{"compound": "Li4H4SeSO10", "space_group": "P1", "method": "PBE", "remark": "doubtful: it includes the strain energy of another functional's geometry", "mixing energy relative to Li2H2SeO5 and Li2H2SO5 in the P21 structure [meV/atom]": 0.620}